* bare rutile TiO2(110), ordered monolayer of the thiol C18H38S (R-SH → RS* + H*, R = octadecyl, H* on a surface anion), packing density 2.61 molecules/nm², 1 per supercell: rev-vdW-DF2 (remark: this kind of calculation missed its lab check; sensitive to the slab's thickness; such changes were mostly too negative) work function shift relative to the uncoated surface, from the vacuum potential step in the absence of band bending -0.73 eV
* chlorine incorporated in place of oxygen in an amorphous In-Zn-O network (In-to-Zn ratio of 1 to 5), O position with first-shell Zn at 1.98, 2.01 Å and In at 2.16, 2.23 Å in the undefected host, E$_{F}$ at the CB minimum, (1/2)Cl$_{2}$ and (1/2)O$_{2}$ as energy references: HISS (remark: a learned potential made the glass; not checked against measurements; one site in one model) ΔE$_{f}$ (charge +1) 1.50 eV
* MeNH2 adsorbed on fluorinated α-Al2O3(0001), with 15.3 bridging F per nm², molecular adsorbate, areal density 0.73 nm⁻²: r2SCAN+rVV10 surface distortion energy 0.09 eV, ΔE$_{def}$ of the adsorbate 0.00 eV, adsorbate-slab interaction energy, excluding deformation energies -0.37 eV, E$_{c}$^nl contribution to E$_{ads}$ -0.15 eV
* MoO$_{2}$Cl$_{2}$* dissociation to MoO$_{2}$Cl* + Cl* over Cl-precovered (8.1 nm⁻²), Si-terminated tetragonal MoSi$_{2}$(112), surface cell area 1.24 nm²: harmonic transition-state theory on rev-vdW-DF2 (remark: this method missed its lab check on clean surfaces' barriers; the surface itself rearranges; the layer rearranges into a higher form than its reference, and a lower one may exist; it may split as it lands; the layer has a lower arrangement that the search missed; may include a further rebuilding of the surface; no saddle was found on the path; may be too fast, as any rise to the separated fragments isn't counted) lg(k$_{fwd}$/s⁻¹) at 200 °C 8.7, lg(k$_{fwd}$/s⁻¹) at 300 °C 9.6, lg(k$_{fwd}$/s⁻¹) at 400 °C 10.3